Calculated properties

crystal & symmetry & system & method & remark & result \\
\hline
(101) tetraindium tritelluride surface & Pnnm & - & r2SCAN+rVV10 & - & surface energy 0.4 J/m² \\
Hf2TiO6 & P42/mnm & - & r2SCAN0 & - & calculated least direct gap 5.54 eV; density 7.93 g/cm³; energy above competing phases 52 meV/atom \\
Pr2NiO4 & I4/mmm & - & r2SCAN+U & - & bulk modulus 167 GPa \\
hexagonal close-packed zinc & - & - & r2SCAN+rVV10 & - & magnetic moment 0.0 μB per atom \\
In$_{3}$Ti & I4/mmm & - & r2SCAN & - & formation energy -0.1 eV per atom \\
InNb3O9 & P21 & (010) surface & r2SCAN & may be polar & surface energy 1.0 J/m² \\
TaGdSi & P4/nmm & - & r2SCAN & - & formation energy -0.7 eV per atom \\
MoIn$_{2}$O$_{6}$ & P321 & - & r2SCAN+rVV10 & - & bulk modulus 167 GPa \\
rhombohedral bismuth ferrite & R3c & - & r2SCAN+U+rVV10, with HSE06's ε∞ & - & highest vibration at Γ, with the longitudinal shift 663 cm⁻¹ \\
(10$\bar{1}$4) ordered Hf$_{0.75}$Zr$_{2.25}$O surface & R32 & - & r2SCAN & - & work function 3.4 eV \\
Cd3Zr2O7 & Cmc21 & - & r2SCAN & - & formation energy -2.5 eV per atom \\
GaTbO$_{3}$ & Pnma & - & r2SCAN+U & 4f moments left out & magnetic moment 0.0 μB per atom \\